First-principles data

Q: What does RPBE give for a neutral vacant sulfur site (next to 5 Bi and 1 Sb) in a sheet of Bi3 S3 Sb1 Te3 (20-atom host supercell) (remark: doubtful)?
A: The valence band maximum below the vacuum level is 4.70 eV.

Q: What does HSE06@PBE give for the (010) face of As2 Ga3 P1 (space group Imm2, no. 44) (12.0 Å thin film)?
A: The computed VBM–CBM gap is 1.65 eV.

Q: What does GGA-PBEsol give for Hf1 Si2 Ti1 (space group Pmn21, no. 31)?
A: The ΔE_f is -0.86 eV per atom.

Task: estimate the GGA-PBE result for the (010) face of Pd1 Si2 Ti1 (space group P21/m, no. 11) (3.5 Å thin film).
Answer: surface energy 1.33 J/m^2

When FeB (Pnma) is measured, the formation enthalpy is -71.2 kJ/mol (orthorhombic).
Q: What does GGA-PBE give for beta-FeB (space group Pnma) (remark: doubtful: it includes the strain energy of another functional's geometry)?
A: The ΔE_f is -0.37 eV per atom.

Task: estimate the r2SCAN+D3(BJ) result for As2 Ba1 Cu2 (space group I4/mmm, no. 139).
Answer: electronic density of states near the Fermi level (within about 0.2 eV) 0.449 states/eV per atom

Task: estimate the PET-OMat-S (machine-learned potential) result for Al2 Nb3 Ru6 Ti1 (space group P-3m1, no. 164).
Answer: ΔE_f -0.56 eV per atom

Q: What does PET-OMat-S+D3(BJ) (machine-learned potential) give for a vanadium substitutional on tin in Hf1 S4 Sn1 (space group P-3m1, no. 164) (on 1 of 4 sublattice sites)?
A: The substitutional energy is -0.48 eV.

Task: estimate the PBE+D3(BJ) result for a germanium substitutional on aluminum (4-fold site) in theta-aluminum oxide (space group C2/m, no. 12) (12.5% Ge-doped).
Answer: net magnetic moment of the simulation cell (spin only) 0.975 μ_B and max. atomic spin moment m_s 0.338 μ_B

Task: estimate the EAM (force field) result for the (11-20) surface of MgCu3 (space group R-3m) (6.8 Å film).
Answer: surface energy 0.94 J/m^2

Task: estimate the GGA-PBE result for a neutral Cu interstitial in HgAl2Se4 (space group I41/amd) (28-atom cell).
Answer: computed electronic gap between occupied and empty levels 0.000 eV and computed widest band gap in the vicinity of the Fermi level 0.271 eV

Task: estimate the AM05 result for a lead substitutional on scandium (site 1 of 2) in Ga1 O6 Sc3 (space group R-3, no. 148) (on 1 of 12 sublattice sites).
Answer: net magnetic moment of the simulation cell (spin only) 0.998 μ_B and max. atomic spin moment m_s 0.253 μ_B